Computed values

[HSE06 ΔSCF on r2SCAN geometries] amorphous InGaZnO₄, metal with a share of the trapped electrons at an O vacancy holding one H (charge -1; with two electrons trapped on metals) (remark: not checked against measurements; a learned potential made the glass; some sites may ionize in a larger cell; some sites aren't minima in HSE06; some sites include a lasting rearrangement of the glass; most sites are probably less stable than at charge +1): site-to-site variation (1σ) in the Ga 2p core-level shift across the 25 sites where the atom in question is Ga = 0.31 eV, site-to-site variation (1σ) in the In 3d core-level shift across the 36 sites where the atom in question is In = 0.35 eV